{"formula": "the reaction SiH3I* → SiH3* + I* on Mo(111)", "xc": "rev-vdW-DF2", "remark": "this method missed its lab check; it probably has a faster way to split; no saddle, as the path falls straight to the products; a reactant or product has no intact minimum", "highest energy on the proposed pathway, relative to the vapour-phase reactant [eV]": -2.33}
{"formula": "SiH₃OC(CH₃)(CHC(CH₃)(O))* → SiH₂OC(CH₃)(CHC(CH₃)(O))* + H* on Ru(0001)", "xc": "optB88-vdW//rev-vdW-DF2", "remark": "the same calculation in rev-vdW-DF2 missed its lab check; it probably has a faster way to split; no saddle, as the path falls straight to the products; a reactant or product has no intact minimum", "highest energy on the proposed pathway, relative to the vapour-phase reactant [eV]": -3.93}
{"formula": "reaction O2* → 2 O* on N-terminated ε-TaN(10-11)", "xc": "rev-vdW-DF2", "remark": "this method missed its lab check; probably too high; it probably has a faster way to split; no saddle, as the path falls straight to the products; a reactant or product has no intact minimum", "highest energy on the proposed pathway, relative to the vapour-phase reactant [eV]": -4.91}
{"formula": "reaction O2* → 2 O* on Al-terminated RuAl(100) precovered with 16.7 O per nm²", "case": "lateral cell area: 1.07 nm²", "xc": "rev-vdW-DF2", "remark": "this method missed its lab check on clean surfaces' barriers; the layer has a lower arrangement that the search missed; the barrier may be too high, as the path starts above the reactants' lowest state; the surface itself rearranges; counts from the reactant's rearranged layer; the top may be too high, as its layer is in a higher form than the reactant's; any barrier to entering the layer is left out; no saddle was found on the path", "highest energy on the proposed pathway, relative to the vapour-phase reactant [eV]": -2.35}
{"formula": "SiH(CH₃)₃(ads) → Si(CH₃)₃(ads) + H(ads) on the W(110) surface", "xc": "optB88-vdW//rev-vdW-DF2", "remark": "the same calculation in rev-vdW-DF2 missed its lab check; it probably has a faster way to split; no saddle was found on the path; a reactant or product has no intact minimum", "highest energy on the proposed pathway, relative to the vapour-phase reactant [eV]": -0.96}
{"formula": "the reaction Zn(C2H5)2* → Zn(C2H5)* + C2H5* on Rh(111)", "xc": "r2SCAN+rVV10//rev-vdW-DF2", "remark": "the same calculation in rev-vdW-DF2 missed its lab check; it probably has a faster way to split; no saddle, as the path falls straight to the products; the slab's lower magnetic state isn't used; a reactant or product has no intact minimum", "highest energy on the proposed pathway, relative to the vapour-phase reactant [eV]": -1.88}
{"formula": "reaction Cu(dmap)2* → Cu(dmap)* + dmap* on Al-terminated θ-CuAl2(001) precovered with 1.6 dmap per nm²", "case": "1.83 nm² cell, dmap: 1-dimethylamino-2-propoxide", "xc": "rev-vdW-DF2", "remark": "this method missed its lab check on clean surfaces' barriers; the surface itself rearranges; the layer rearranges into a higher form than its reference, and a lower one may exist; the barrier may be far too high, as the top wasn't joined to the reactant; no saddle, as the path falls straight to the products", "highest energy on the proposed pathway, relative to the vapour-phase reactant [eV]": -2.68}
{"formula": "BH₃* → BH₂* + H* on Ir(111) precovered with 7.8 F/nm²", "case": "lateral cell area: 1.03 nm²", "xc": "optB88-vdW//rev-vdW-DF2", "remark": "the same calculation in rev-vdW-DF2 missed its lab check on clean surfaces' barriers; any barrier to entering the layer is left out; no saddle was found on the path", "highest energy on the proposed pathway, relative to the vapour-phase reactant [eV]": -2.31}
{"formula": "elementary step SiH₂I₂* + * → SiHI₂* + H* on NbSi₂(101̄2) with Si termination", "xc": "optB88-vdW//rev-vdW-DF2", "remark": "the same calculation in rev-vdW-DF2 missed its lab check; it probably has a faster way to split; no saddle, as the path falls straight to the products; further bonds break past the saddle", "highest energy on the proposed pathway, relative to the vapour-phase reactant [eV]": -1.13}
{"formula": "cleavage of one I atom from adsorbed SiCl₃I to form SiCl₃* and I* on the Sc/Si termination of ScSi(010) (axes chosen so that c < a < b)", "xc": "r2SCAN+rVV10//rev-vdW-DF2", "remark": "the same calculation in rev-vdW-DF2 missed its lab check; it probably has a faster way to split; no saddle, as the path falls straight to the products; a reactant or product has no intact minimum", "highest energy on the proposed pathway, relative to the vapour-phase reactant [eV]": -3.33}
{"formula": "reaction Br2* → 2 Br* on Mo/Si-terminated tetragonal MoSi2(110)", "xc": "optB88-vdW//rev-vdW-DF2", "remark": "the same calculation in rev-vdW-DF2 missed its lab check; no saddle, as the path falls straight to the products; a reactant or product has no intact minimum", "highest energy on the proposed pathway, relative to the vapour-phase reactant [eV]": -3.48}
{"formula": "Si₂H₆* dissociation to SiH₃SiH₂* and H* on CH₃CH(CH₃)O-precovered (4.4 nm⁻²), Si-terminated C54-TiSi₂(111)", "case": "lateral cell area: 1.36 nm²", "xc": "RPBE//rev-vdW-DF2", "remark": "the layer has a lower arrangement that the search missed; the surface itself rearranges; counts from the reactant's rearranged layer; the top may be too high, as its layer is in a higher form than the reactant's; the search may have missed a lower arrangement of the layer; the barrier may be far too high, as the top wasn't joined to the reactant; no saddle, as the path falls straight to the products; further bonds break past the saddle", "highest energy on the proposed pathway, relative to the vapour-phase reactant [eV]": 1.96}
{"formula": "scission of surface-bound Zn(C₂H₅)₂ into surface-bound Zn(C₂H₅) and C₂H₅ on Cu(111)", "xc": "r2SCAN+rVV10//rev-vdW-DF2", "remark": "the same calculation in rev-vdW-DF2 missed its lab check; it probably has a faster way to split; no saddle, as the path falls straight to the products; a reactant or product has no intact minimum", "highest energy on the proposed pathway, relative to the vapour-phase reactant [eV]": -1.25}
{"formula": "AlH(CH₃)Cl(ads) → Al(CH₃)Cl(ads) + H(ads) on IrAl(110) with mixed Al/Ir termination", "xc": "optB88-vdW//rev-vdW-DF2", "remark": "the same calculation in rev-vdW-DF2 missed its lab check; no saddle was found on the path", "highest energy on the proposed pathway, relative to the vapour-phase reactant [eV]": -2.74}
{"formula": "elementary step SiCl₃I* → SiCl₂I* + Cl* on the Si-terminated (210) surface of HfSi (cell with b < c < a)", "xc": "r2SCAN+rVV10//rev-vdW-DF2", "remark": "the same calculation in rev-vdW-DF2 missed its lab check; it probably has a faster way to split; no saddle was found on the path", "highest energy on the proposed pathway, relative to the vapour-phase reactant [eV]": -2.08}
{"formula": "reaction Al(CH3CH(CH3)O)(C2H5)2* → Al(CH3CH(CH3)O)(C2H5)* + C2H5* on Al-terminated Al3Ti(110)", "xc": "RPBE//rev-vdW-DF2", "remark": "no saddle, as the path falls straight to the products; a reactant or product has no intact minimum", "highest energy on the proposed pathway, relative to the vapour-phase reactant [eV]": -0.42}